DFT (PBEsol) predicts that monoclinic Li₂Mg₂TlGaO₆ (C2) (under biaxial strain of +1.5% in the (001) plane, other dimensions fixed) has a static permittivity of 23.4.
OFR2 predicts that tetragonal LaMg₆Al₂ (P4/mmm) (remark: doubtful) has a density of states within about 0.2 eV of the Fermi level of 0.372 states/eV per atom.